Relaxed structures from a DFT study of these cases, among others:
- the reaction HF(g) → HF(surface, split or whole) on fluorinated wurtzite ZnO(0001), with 5.6 bridging F per nm², after adsorbing 0.9 HF per nm²
- the removal of one surface atom as ZnF2(g) on fluorinated wurtzite ZnO(0001), with 5.6 bridging F per nm², after adsorbing 0.9 HF per nm²
- the reaction HF(g) → HF(surface, split or whole) on fluorinated wurtzite ZnO(0001), with 5.6 bridging F per nm², after adsorbing 1.8 HF per nm²
- the removal of one surface atom as ZnF2(g) on fluorinated wurtzite ZnO(0001), with 5.6 bridging F per nm², after adsorbing 1.8 HF per nm²
- the removal of one surface atom as H2O(g) on fluorinated wurtzite ZnO(0001), with 5.6 bridging F per nm², after adsorbing 1.8 HF per nm²
- the reaction HF(g) → HF(surface, split or whole) on fluorinated wurtzite ZnO(0001), with 5.6 bridging F per nm², after adsorbing 3.7 HF per nm²
- the removal of one surface atom as ZnF2(g) on fluorinated wurtzite ZnO(0001), with 5.6 bridging F per nm², after adsorbing 3.7 HF per nm²
- the removal of one surface atom as H2O(g) on fluorinated wurtzite ZnO(0001), with 5.6 bridging F per nm², after adsorbing 3.7 HF per nm²

They can include metastable forms and reference structures, such as a clean host or a free molecule. Learned potentials proposed many of the starting structures, and made any amorphous part.

The starting surface (F6H6O48Zn48), relaxed in r2SCAN+rVV10 with the first 54 atoms held:
108
Lattice="11.174 0 0 -5.587 9.677 0 0 0 30" pbc="T T F"
H 0.863 1.576 2
H 6.45 1.576 2
H 0.863 4.802 2
H 6.45 4.801 2
H 0.863 8.027 2
H 6.45 8.027 2
O 0.86 1.577 2.964
O 6.447 1.577 2.964
O 3.672 3.197 2.997
O 9.259 3.197 2.997
O 0.86 4.803 2.964
O 6.447 4.803 2.964
O -1.915 6.423 2.997
O 3.672 6.423 2.997
O 0.86 8.028 2.964
O 6.447 8.029 2.964
O -1.915 9.648 2.997
O 3.672 9.649 2.997
Zn 4.475 1.585 3.592
Zn 10.062 1.585 3.592
Zn 1.898 3.19 3.626
Zn 7.486 3.19 3.626
Zn -1.112 4.81 3.592
Zn 4.475 4.81 3.592
Zn -3.689 6.416 3.626
Zn 1.899 6.416 3.626
Zn -1.112 8.036 3.592
Zn 4.475 8.036 3.592
Zn -3.689 9.642 3.626
Zn 1.898 9.642 3.626
O 4.606 1.587 5.586
O 10.193 1.587 5.586
O 1.751 3.179 5.559
O 7.339 3.179 5.559
O -0.981 4.812 5.586
O 4.606 4.812 5.586
O 1.752 6.405 5.559
O 7.339 6.405 5.559
O -0.981 8.038 5.586
O 4.606 8.038 5.586
O -3.836 9.63 5.559
O 1.751 9.63 5.559
Zn 3.638 3.2 6.166
Zn 9.225 3.2 6.166
Zn -1.949 6.425 6.166
Zn 3.638 6.425 6.166
Zn -1.949 9.651 6.166
Zn 3.638 9.651 6.166
Zn 0.864 1.565 6.272
Zn 6.451 1.565 6.272
Zn 0.864 4.791 6.272
Zn 6.451 4.79 6.272
Zn 0.864 8.016 6.272
Zn 6.451 8.016 6.272
O 3.586 3.192 8.129
O 9.171 3.192 8.129
O -2.004 6.417 8.129
O 3.583 6.419 8.128
O -2.004 9.644 8.13
O 3.584 9.644 8.128
O 0.885 1.575 8.232
O 6.471 1.574 8.232
O 0.885 4.801 8.232
O 6.472 4.801 8.231
O 0.884 8.027 8.231
O 6.473 8.027 8.232
Zn 4.556 1.578 8.685
Zn 10.144 1.58 8.684
Zn -1.03 4.804 8.683
Zn 4.555 4.807 8.682
Zn -1.033 8.031 8.682
Zn 4.557 8.033 8.681
Zn 1.784 3.189 8.953
Zn 7.366 3.188 8.954
Zn 1.782 6.416 8.955
Zn 7.368 6.413 8.957
Zn -3.807 9.639 8.958
Zn 1.782 9.637 8.956
O 4.53 1.579 10.616
O 10.117 1.575 10.615
O -1.058 4.803 10.615
O 4.53 4.805 10.611
O -1.059 8.03 10.611
O 4.53 8.027 10.61
O 1.805 3.192 10.959
O 7.39 3.188 10.961
O 1.802 6.417 10.961
O 7.389 6.415 10.964
O -3.786 9.643 10.966
O 1.803 9.638 10.962
Zn 3.718 3.193 11.302
Zn 9.305 3.188 11.299
Zn -1.87 6.418 11.3
Zn 3.716 6.417 11.299
Zn -1.87 9.642 11.302
Zn 3.716 9.638 11.303
Zn 0.689 1.579 11.537
Zn 6.277 1.578 11.535
Zn 0.688 4.803 11.537
Zn 6.274 4.805 11.541
Zn 0.686 8.029 11.544
Zn 6.271 8.029 11.544
F -0.283 3.185 12.631
F 5.298 3.2 12.633
F -0.287 6.421 12.632
F 5.295 6.418 12.634
F -0.287 9.637 12.633
F 5.292 9.63 12.635

The surface at one coverage (F7H7O48Zn48), relaxed in r2SCAN+rVV10 with the first 54 atoms held:
110
Lattice="11.174 0 0 -5.587 9.677 0 0 0 30" pbc="T T F"
H 0.863 1.576 2
H 6.45 1.576 2
H 0.863 4.802 2
H 6.45 4.801 2
H 0.863 8.027 2
H 6.45 8.027 2
O 0.86 1.577 2.964
O 6.447 1.577 2.964
O 3.672 3.197 2.997
O 9.259 3.197 2.997
O 0.86 4.803 2.964
O 6.447 4.803 2.964
O -1.915 6.423 2.997
O 3.672 6.423 2.997
O 0.86 8.028 2.964
O 6.447 8.029 2.964
O -1.915 9.648 2.997
O 3.672 9.649 2.997
Zn 4.475 1.585 3.592
Zn 10.062 1.585 3.592
Zn 1.898 3.19 3.626
Zn 7.486 3.19 3.626
Zn -1.112 4.81 3.592
Zn 4.475 4.81 3.592
Zn -3.689 6.416 3.626
Zn 1.899 6.416 3.626
Zn -1.112 8.036 3.592
Zn 4.475 8.036 3.592
Zn -3.689 9.642 3.626
Zn 1.898 9.642 3.626
O 4.606 1.587 5.586
O 10.193 1.587 5.586
O 1.751 3.179 5.559
O 7.339 3.179 5.559
O -0.981 4.812 5.586
O 4.606 4.812 5.586
O 1.752 6.405 5.559
O 7.339 6.405 5.559
O -0.981 8.038 5.586
O 4.606 8.038 5.586
O -3.836 9.63 5.559
O 1.751 9.63 5.559
Zn 3.638 3.2 6.166
Zn 9.225 3.2 6.166
Zn -1.949 6.425 6.166
Zn 3.638 6.425 6.166
Zn -1.949 9.651 6.166
Zn 3.638 9.651 6.166
Zn 0.864 1.565 6.272
Zn 6.451 1.565 6.272
Zn 0.864 4.791 6.272
Zn 6.451 4.79 6.272
Zn 0.864 8.016 6.272
Zn 6.451 8.016 6.272
O 3.612 3.145 8.115
O -1.952 9.631 8.111
O 3.667 9.658 8.147
O 0.878 1.586 8.196
O 6.482 1.584 8.218
O 9.218 3.224 8.164
O 6.42 4.748 8.217
O 0.852 4.832 8.247
O 3.594 6.393 8.164
O -2.012 6.457 8.15
O 6.44 7.999 8.198
O 0.892 8.043 8.251
Zn -3.794 9.627 8.7
Zn 4.574 1.556 8.776
Zn 10.179 1.612 8.773
Zn 4.525 4.749 8.777
Zn -1.054 4.864 8.771
Zn 4.561 8.006 8.762
Zn -1.023 8.052 8.786
Zn 7.425 -0.001 8.885
Zn 1.806 3.187 8.877
Zn 7.389 3.184 8.946
Zn 7.309 6.372 8.884
Zn 1.786 6.428 8.952
F -3.841 9.576 10.648
O 4.592 1.426 10.677
O -0.898 1.66 10.722
O 4.401 4.644 10.711
O 4.57 7.96 10.701
O -1.008 8.065 10.733
O 1.784 3.221 10.807
O -1.099 5.014 10.757
O 7.194 6.268 10.829
O 7.561 0.047 10.868
O 7.472 3.17 10.933
O 1.747 6.463 11.038
Zn -1.804 3.27 11.327
Zn 0.752 4.756 11.33
Zn 3.713 6.339 11.335
Zn -2.139 6.603 11.257
Zn 3.892 9.669 11.259
Zn 0.828 8.211 11.366
Zn 6.362 1.57 11.521
Zn 3.652 2.953 11.486
Zn 6.21 4.671 11.526
Zn -1.861 9.617 11.75
Zn 0.838 1.675 11.772
Zn 6.303 7.848 11.788
F -2.972 8.013 12.612
F 5.517 9.598 12.614
O 2.66 1.446 12.668
F 5.457 3.103 12.679
F -0.203 3.388 12.681
F 5.238 6.297 12.725
F 0.051 9.554 12.725
H 2.688 1.429 13.63

The surface at one coverage (F8H8O48Zn48), relaxed in r2SCAN+rVV10 with the first 54 atoms held:
112
Lattice="11.174 0 0 -5.587 9.677 0 0 0 30" pbc="T T F"
H 0.863 1.576 2
H 6.45 1.576 2
H 0.863 4.802 2
H 6.45 4.801 2
H 0.863 8.027 2
H 6.45 8.027 2
O 0.86 1.577 2.964
O 6.447 1.577 2.964
O 3.672 3.197 2.997
O 9.259 3.197 2.997
O 0.86 4.803 2.964
O 6.447 4.803 2.964
O -1.915 6.423 2.997
O 3.672 6.423 2.997
O 0.86 8.028 2.964
O 6.447 8.029 2.964
O -1.915 9.648 2.997
O 3.672 9.649 2.997
Zn 4.475 1.585 3.592
Zn 10.062 1.585 3.592
Zn 1.898 3.19 3.626
Zn 7.486 3.19 3.626
Zn -1.112 4.81 3.592
Zn 4.475 4.81 3.592
Zn -3.689 6.416 3.626
Zn 1.899 6.416 3.626
Zn -1.112 8.036 3.592
Zn 4.475 8.036 3.592
Zn -3.689 9.642 3.626
Zn 1.898 9.642 3.626
O 4.606 1.587 5.586
O 10.193 1.587 5.586
O 1.751 3.179 5.559
O 7.339 3.179 5.559
O -0.981 4.812 5.586
O 4.606 4.812 5.586
O 1.752 6.405 5.559
O 7.339 6.405 5.559
O -0.981 8.038 5.586
O 4.606 8.038 5.586
O -3.836 9.63 5.559
O 1.751 9.63 5.559
Zn 3.638 3.2 6.166
Zn 9.225 3.2 6.166
Zn -1.949 6.425 6.166
Zn 3.638 6.425 6.166
Zn -1.949 9.651 6.166
Zn 3.638 9.651 6.166
Zn 0.864 1.565 6.272
Zn 6.451 1.565 6.272
Zn 0.864 4.791 6.272
Zn 6.451 4.79 6.272
Zn 0.864 8.016 6.272
Zn 6.451 8.016 6.272
O 3.62 -0.001 8.124
O 3.625 3.154 8.12
O 3.636 6.38 8.126
O -1.973 6.452 8.15
O 0.841 1.579 8.195
O 9.259 3.223 8.165
O 0.857 4.824 8.204
O 6.464 4.792 8.211
O 6.429 7.973 8.214
O 0.869 8.058 8.235
O 3.629 9.614 8.192
O 6.465 1.581 8.256
Zn -3.823 9.612 8.646
Zn 1.791 3.202 8.719
Zn 10.145 1.575 8.795
Zn 4.565 4.764 8.779
Zn -1.012 4.873 8.834
Zn 4.556 7.961 8.846
Zn -1.04 8.067 8.771
Zn 4.554 1.585 8.852
Zn 7.417 3.214 8.877
Zn 1.816 6.416 8.865
Zn 7.38 6.388 8.949
Zn 1.798 9.651 8.943
F -3.978 9.648 10.603
F 1.663 3.14 10.666
O 4.536 4.59 10.681
O -1.078 8.241 10.71
O 4.518 1.525 10.788
O 10.172 1.561 10.754
O -0.976 4.986 10.786
O 1.812 6.469 10.792
O 4.525 7.856 10.794
O 7.522 3.222 10.862
O 7.382 6.316 10.891
O 7.383 0.005 11.026
Zn -1.747 3.288 11.271
Zn 0.756 7.997 11.308
Zn 3.777 9.554 11.296
Zn 6.373 1.709 11.357
Zn 3.461 0.025 11.541
Zn 6.317 4.731 11.501
Zn 3.657 6.159 11.488
Zn -1.925 6.624 11.472
Zn 3.676 3.122 11.775
Zn 0.781 5.006 11.802
Zn 6.292 7.781 11.816
Zn 0.661 1.577 11.871
O 2.51 1.524 12.632
F -3.032 8.2 12.629
F 5.596 3.042 12.738
F -0.178 3.265 12.698
O 2.607 4.683 12.673
F -0.135 6.698 12.712
F 5.43 9.53 12.681
F 5.4 6.189 12.767
H 2.503 1.384 13.584
H 2.656 4.731 13.632

The surface at one coverage (F10H10O48Zn48), relaxed in r2SCAN+rVV10 with the first 54 atoms held:
116
Lattice="11.174 0 0 -5.587 9.677 0 0 0 30" pbc="T T F"
H 0.863 1.576 2
H 6.45 1.576 2
H 0.863 4.802 2
H 6.45 4.801 2
H 0.863 8.027 2
H 6.45 8.027 2
O 0.86 1.577 2.964
O 6.447 1.577 2.964
O 3.672 3.197 2.997
O 9.259 3.197 2.997
O 0.86 4.803 2.964
O 6.447 4.803 2.964
O -1.915 6.423 2.997
O 3.672 6.423 2.997
O 0.86 8.028 2.964
O 6.447 8.029 2.964
O -1.915 9.648 2.997
O 3.672 9.649 2.997
Zn 4.475 1.585 3.592
Zn 10.062 1.585 3.592
Zn 1.898 3.19 3.626
Zn 7.486 3.19 3.626
Zn -1.112 4.81 3.592
Zn 4.475 4.81 3.592
Zn -3.689 6.416 3.626
Zn 1.899 6.416 3.626
Zn -1.112 8.036 3.592
Zn 4.475 8.036 3.592
Zn -3.689 9.642 3.626
Zn 1.898 9.642 3.626
O 4.606 1.587 5.586
O 10.193 1.587 5.586
O 1.751 3.179 5.559
O 7.339 3.179 5.559
O -0.981 4.812 5.586
O 4.606 4.812 5.586
O 1.752 6.405 5.559
O 7.339 6.405 5.559
O -0.981 8.038 5.586
O 4.606 8.038 5.586
O -3.836 9.63 5.559
O 1.751 9.63 5.559
Zn 3.638 3.2 6.166
Zn 9.225 3.2 6.166
Zn -1.949 6.425 6.166
Zn 3.638 6.425 6.166
Zn -1.949 9.651 6.166
Zn 3.638 9.651 6.166
Zn 0.864 1.565 6.272
Zn 6.451 1.565 6.272
Zn 0.864 4.791 6.272
Zn 6.451 4.79 6.272
Zn 0.864 8.016 6.272
Zn 6.451 8.016 6.272
O 3.625 3.197 8.148
O 9.225 3.175 8.13
O 3.611 6.433 8.137
O 3.617 9.654 8.138
O 0.834 1.546 8.222
O 6.426 1.597 8.214
O 0.889 4.789 8.196
O 6.457 4.848 8.223
O -1.975 6.386 8.15
O 0.854 8.001 8.212
O 6.465 8.037 8.239
O -1.926 9.645 8.18
Zn 4.556 4.821 8.641
Zn 4.564 8.04 8.639
Zn 7.393 3.212 8.724
Zn 1.767 9.631 8.716
Zn 4.552 1.609 8.848
Zn -0.994 4.783 8.809
Zn -1.028 7.976 8.822
Zn 10.128 1.583 8.87
Zn 1.767 3.17 8.893
Zn 1.781 6.39 8.939
Zn -3.771 9.659 8.916
Zn 7.404 6.437 8.974
F 4.62 4.887 10.629
F 4.503 8.04 10.632
F 7.273 0.058 10.674
F 7.289 3.256 10.687
O -0.939 4.674 10.712
O 10.009 1.519 10.789
O 4.574 1.708 10.814
O 1.808 3.066 10.81
O 1.794 6.379 10.839
O -1.033 7.918 10.773
O 7.371 6.52 10.927
O -3.697 9.662 10.89
Zn -1.77 9.632 11.252
Zn 0.712 1.546 11.507
Zn 3.627 3.279 11.547
Zn -1.838 6.219 11.52
Zn 0.873 4.702 11.633
Zn 6.401 8.095 11.577
Zn -1.811 3.185 11.728
Zn 0.733 7.848 11.749
Zn 6.272 1.653 11.846
Zn 9.179 0.097 11.861
Zn 6.524 4.991 11.913
Zn 3.422 6.457 11.936
F 8.045 1.635 12.712
F 5.537 3.421 12.679
O 2.821 4.69 12.75
O 8.358 4.696 12.725
F 5.289 6.481 12.687
O 2.609 8.22 12.693
O 5.489 9.508 12.696
F -0.139 9.627 12.668
F -0.029 3.032 12.804
F -0.153 6.319 12.811
H 2.52 8.329 13.645
H 2.922 4.565 13.697
H 8.479 4.665 13.679
H 5.548 9.449 13.654

The surface at one coverage (F12H12O48Zn48), relaxed in r2SCAN+rVV10 with the first 54 atoms held:
120
Lattice="11.174 0 0 -5.587 9.677 0 0 0 30" pbc="T T F"
H 0.863 1.576 2
H 6.45 1.576 2
H 0.863 4.802 2
H 6.45 4.801 2
H 0.863 8.027 2
H 6.45 8.027 2
O 0.86 1.577 2.964
O 6.447 1.577 2.964
O 3.672 3.197 2.997
O 9.259 3.197 2.997
O 0.86 4.803 2.964
O 6.447 4.803 2.964
O -1.915 6.423 2.997
O 3.672 6.423 2.997
O 0.86 8.028 2.964
O 6.447 8.029 2.964
O -1.915 9.648 2.997
O 3.672 9.649 2.997
Zn 4.475 1.585 3.592
Zn 10.062 1.585 3.592
Zn 1.898 3.19 3.626
Zn 7.486 3.19 3.626
Zn -1.112 4.81 3.592
Zn 4.475 4.81 3.592
Zn -3.689 6.416 3.626
Zn 1.899 6.416 3.626
Zn -1.112 8.036 3.592
Zn 4.475 8.036 3.592
Zn -3.689 9.642 3.626
Zn 1.898 9.642 3.626
O 4.606 1.587 5.586
O 10.193 1.587 5.586
O 1.751 3.179 5.559
O 7.339 3.179 5.559
O -0.981 4.812 5.586
O 4.606 4.812 5.586
O 1.752 6.405 5.559
O 7.339 6.405 5.559
O -0.981 8.038 5.586
O 4.606 8.038 5.586
O -3.836 9.63 5.559
O 1.751 9.63 5.559
Zn 3.638 3.2 6.166
Zn 9.225 3.2 6.166
Zn -1.949 6.425 6.166
Zn 3.638 6.425 6.166
Zn -1.949 9.651 6.166
Zn 3.638 9.651 6.166
Zn 0.864 1.565 6.272
Zn 6.451 1.565 6.272
Zn 0.864 4.791 6.272
Zn 6.451 4.79 6.272
Zn 0.864 8.016 6.272
Zn 6.451 8.016 6.272
O 3.606 3.194 8.142
O 9.193 3.194 8.142
O -1.981 6.419 8.142
O 3.606 6.419 8.142
O -1.981 9.645 8.142
O 3.606 9.645 8.142
O 0.867 1.575 8.222
O 6.454 1.575 8.222
O 0.867 4.801 8.222
O 6.454 4.801 8.222
O 0.867 8.027 8.222
O 6.454 8.027 8.222
Zn 4.561 1.581 8.662
Zn 10.148 1.581 8.662
Zn -1.026 4.807 8.662
Zn 4.561 4.807 8.662
Zn -1.026 8.032 8.662
Zn 4.561 8.032 8.662
Zn 1.788 3.188 8.956
Zn 7.375 3.188 8.956
Zn 1.788 6.414 8.957
Zn 7.375 6.414 8.956
Zn -3.799 9.64 8.957
Zn 1.788 9.64 8.957
F 4.483 1.577 10.639
F 10.07 1.576 10.639
F -1.104 4.803 10.639
F 4.483 4.803 10.639
F -1.105 8.026 10.639
F 4.482 8.028 10.639
O 1.784 3.189 10.867
O 7.371 3.188 10.867
O 1.784 6.415 10.867
O 7.37 6.414 10.867
O -3.804 9.64 10.867
O 1.784 9.64 10.867
Zn 0.87 1.576 11.734
Zn 6.458 1.576 11.734
Zn 0.871 4.802 11.735
Zn 6.457 4.801 11.735
Zn 0.87 8.027 11.736
Zn 6.457 8.027 11.735
Zn 3.482 3.188 11.871
Zn 9.069 3.188 11.871
Zn -2.105 6.414 11.87
Zn 3.482 6.414 11.87
Zn -2.105 9.639 11.871
Zn 3.482 9.639 11.87
O -0.253 3.188 12.632
O 5.334 3.188 12.632
O -0.253 6.413 12.633
O 5.334 6.415 12.633
O -0.253 9.638 12.632
O 5.334 9.639 12.633
F 2.704 1.576 12.911
F 8.291 1.575 12.911
F 2.704 4.801 12.911
F 8.291 4.801 12.911
F -2.883 8.027 12.911
F 2.704 8.027 12.912
H -0.287 3.187 13.594
H 5.301 3.189 13.594
H -0.287 6.413 13.595
H 5.299 6.415 13.595
H -0.288 9.637 13.594
H 5.299 9.638 13.595

The surface at one coverage (F14H14O48Zn48), relaxed in r2SCAN+rVV10 with the first 54 atoms held:
124
Lattice="11.174 0 0 -5.587 9.677 0 0 0 30" pbc="T T F"
H 0.863 1.576 2
H 6.45 1.576 2
H 0.863 4.802 2
H 6.45 4.801 2
H 0.863 8.027 2
H 6.45 8.027 2
O 0.86 1.577 2.964
O 6.447 1.577 2.964
O 3.672 3.197 2.997
O 9.259 3.197 2.997
O 0.86 4.803 2.964
O 6.447 4.803 2.964
O -1.915 6.423 2.997
O 3.672 6.423 2.997
O 0.86 8.028 2.964
O 6.447 8.029 2.964
O -1.915 9.648 2.997
O 3.672 9.649 2.997
Zn 4.475 1.585 3.592
Zn 10.062 1.585 3.592
Zn 1.898 3.19 3.626
Zn 7.486 3.19 3.626
Zn -1.112 4.81 3.592
Zn 4.475 4.81 3.592
Zn -3.689 6.416 3.626
Zn 1.899 6.416 3.626
Zn -1.112 8.036 3.592
Zn 4.475 8.036 3.592
Zn -3.689 9.642 3.626
Zn 1.898 9.642 3.626
O 4.606 1.587 5.586
O 10.193 1.587 5.586
O 1.751 3.179 5.559
O 7.339 3.179 5.559
O -0.981 4.812 5.586
O 4.606 4.812 5.586
O 1.752 6.405 5.559
O 7.339 6.405 5.559
O -0.981 8.038 5.586
O 4.606 8.038 5.586
O -3.836 9.63 5.559
O 1.751 9.63 5.559
Zn 3.638 3.2 6.166
Zn 9.225 3.2 6.166
Zn -1.949 6.425 6.166
Zn 3.638 6.425 6.166
Zn -1.949 9.651 6.166
Zn 3.638 9.651 6.166
Zn 0.864 1.565 6.272
Zn 6.451 1.565 6.272
Zn 0.864 4.791 6.272
Zn 6.451 4.79 6.272
Zn 0.864 8.016 6.272
Zn 6.451 8.016 6.272
O 0.856 1.569 8.206
O 6.443 1.569 8.206
O 3.675 3.193 8.153
O 9.262 3.193 8.152
O 0.854 4.811 8.206
O 6.442 4.811 8.206
O -1.952 6.417 8.172
O 3.635 6.417 8.172
O 0.838 8.014 8.212
O 6.424 8.014 8.212
O -1.92 9.651 8.158
O 3.667 9.651 8.158
Zn 1.813 3.197 8.675
Zn 7.4 3.197 8.675
Zn -3.78 9.621 8.69
Zn 1.806 9.621 8.69
Zn 4.575 1.586 8.888
Zn 10.162 1.586 8.887
Zn -1.008 4.807 8.882
Zn 4.579 4.807 8.882
Zn 1.784 6.413 8.893
Zn 7.372 6.413 8.894
Zn -1.028 8.029 8.881
Zn 4.558 8.029 8.881
F 1.73 3.137 10.633
F 7.318 3.137 10.633
F -3.84 9.606 10.661
F 1.747 9.606 10.661
O 4.609 1.597 10.812
O 10.197 1.596 10.812
O -0.98 4.801 10.827
O 4.608 4.801 10.827
O 1.738 6.434 10.825
O 7.325 6.435 10.825
O -1.055 8.043 10.842
O 4.531 8.043 10.842
Zn -1.982 6.382 11.335
Zn 3.605 6.381 11.335
Zn 3.768 0.024 11.665
Zn 9.354 0.024 11.665
Zn 3.752 3.17 11.704
Zn 9.338 3.17 11.704
Zn 0.75 7.931 11.715
Zn 6.336 7.931 11.714
Zn 0.743 1.626 11.825
Zn 6.331 1.626 11.825
Zn 0.805 4.881 11.789
Zn 6.393 4.881 11.79
F 2.568 1.547 12.585
F 8.156 1.546 12.585
F -0.041 3.227 12.797
F 5.546 3.227 12.797
F 2.509 4.307 12.771
F 8.095 4.306 12.772
F 0.015 9.625 12.784
F 5.601 9.624 12.783
O -3.09 8.625 13.009
O 2.494 8.623 13.008
F 0.483 6.442 13.133
F 6.07 6.443 13.133
O -1.958 6.427 13.461
O 3.629 6.428 13.461
H -2.712 7.827 13.471
H 2.873 7.824 13.47
H -2.391 5.546 13.558
H 3.196 5.547 13.559
H -0.969 6.357 13.587
H 4.618 6.358 13.587
H -3.506 9.232 13.636
H 2.077 9.229 13.635
